DFT results

Formula & Symmetry & Method & Cell volume per atom [Å³ per atom] \\
\hline
KLiBa$_{2}$Ir$_{2}$O$_{9}$ & P6$_{3}$/mmc & r²SCAN & 14.2 \\